First-principles data

- a-InGaZnO4 cooled at a rate of 270 × 10¹² K/s, Zn atom (bonded to 4 O at 1.91 to 2.25 Å), non-defective cell, melt-quench realization 7: r2SCAN with semicore states (remark: such values missed their lab check; a learned potential made the glass) nuclear quadrupole coupling constant C_Q of ⁶⁷Zn -29.0 MHz